{"compound": "α-cristobalite SiO₂(101) slab with 4.9 single Si–OH groups per square nanometer of surface", "system": "reaction Sn-O-H* + Ti(OMe)4 → Sn-O-Ti(OMe)3* + MeOH (next cycle's ligand exchange; following O-H* + SnCl4 → O-SnCl3* + HCl and then O-SnCl3* + H2O → O-SnCl2(OH)* + HCl and then O-SnCl2(OH)* + H2O → O-SnCl(OH)2* + HCl and then O-SnCl(OH)2* + H2O → O-Sn(OH)3* + HCl; the grafted Sn is bonded to one O and one OH of the surface), periodic cell with a 1.63 nm² cross section", "method": "transition-state theory on HSE06-D3(BJ)//r2SCAN+rVV10 with a ωB97M-V cluster correction", "remark": "r2SCAN+rVV10 missed its lab check on barriers; a lower path may exist; other bonds change too; the products lie above the transition state; the starting surface has a lower form", "log10 of the rate constant (s⁻¹) for reaction from the adsorbed state at 100 °C": 2.0, "log10 of the rate constant (s⁻¹) for reaction from the adsorbed state at 200 °C": 4.2, "log10 of the rate constant (s⁻¹) for reaction from the adsorbed state at 300 °C": 5.6, "log10 of the rate constant (s⁻¹) for reaction from the adsorbed state at 400 °C": 6.6}
{"compound": "β-phase Si₃N₄ (0001) surface functionalized with NH₂ at 6.0 groups/nm² and NH at 6.0 groups/nm²", "system": "etch step (*N)2(*NH)SiH + H2O(g) → (*N)2SiH(OH)···*NH2 (H2O adding across the Si-N back bond (to *NH)), periodic slab with a lateral area of 1.50 nm²", "method": "transition-state theory on rev-vdW-DF2//r2SCAN+rVV10", "remark": "r2SCAN+rVV10 missed its lab check on barriers", "log10 of the rate constant in s⁻¹ for reaction from the adsorbed state at 25 °C": -13.6, "log10 of the rate constant in s⁻¹ for reaction from the adsorbed state at 250 °C": -2.4}